DFT results

Within PBEsol on HSE06 geometries, the tin–scandium complex (SnHf–ScHf) in monoclinic HfO2 (charge 0, spin 1/2, about C1 symmetry, nucleus: O with 2 Hf at 2.14 to 2.23 Å and 1 Sc at 2.19 Å, with the most spin) is found to have an isotropic hyperfine parameter a for ¹⁷O of -18.3 MHz, an electron–nuclear dipolar coupling constant T for ¹⁷O (A∥ = A_iso + 2T) of -71.9 MHz, a C_Q(¹⁷O) of -7.64 MHz and a Voronoi spin population of the atom of 0.494 electrons.
The silicon–nitrogen complex (SiAl–NO) in alpha-Al2O3 (R-3c, #167) (charge -1, spin 1/2, about C1 symmetry, nucleus: O with 3 Al at 1.79 to 1.91 Å, 2.37 Å from the atom with the most spin) was studied in DD-PBE0 on HSE06 geometries (remark: this charge is never the stable one), where its isotropic hyperfine parameter a for ¹⁷O equals -82.1 MHz, its electron–nuclear dipolar coupling constant T for ¹⁷O (A∥ = A_iso + 2T) equals -9.80 MHz, its C_Q(¹⁷O) equals 2.75 MHz and its Voronoi spin population of the atom equals 0.074 electrons.
The lanthanum–germanium complex (LaZr–GeZr) in monoclinic ZrO2 (charge 0, spin 1/2, about C1 symmetry, nucleus: O with 3 Zr at 2.05 to 2.17 Å, 2.7 Å from the atom with the most spin) was studied in DD-PBE0 on HSE06 geometries (remark: a lower, rearranged state exists), where its isotropic hyperfine parameter a for ¹⁷O equals -2.95 MHz, its electron–nuclear dipolar coupling constant T for ¹⁷O (A∥ = A_iso + 2T) equals -3.38 MHz, its C_Q(¹⁷O) equals -0.60 MHz and its Voronoi spin population of the atom equals 0.018 electrons.
Within r²SCAN on HSE06 geometries, the strontium–scandium complex (SrHf–ScHf) in ordered Hf0.5Zr0.5O2 (Pc, #7) (polar orthorhombic phase, Hf and Zr in alternate (001) planes, charge 0, spin 1/2, about C1 symmetry, nucleus: O with 1 O at 2.08 Å, 2 Zr at 2.19 to 2.32 Å and 2 Hf at 2.20 to 2.25 Å, 2.08 Å from the atom with the most spin) (remark: a lower, rearranged state exists; in a test radical the isotropic part was over 25% off the all-electron value) is found to have an isotropic hyperfine parameter a for ¹⁷O of -85.4 MHz and an electron–nuclear dipolar coupling constant T for ¹⁷O (A∥ = A_iso + 2T) of -56.7 MHz.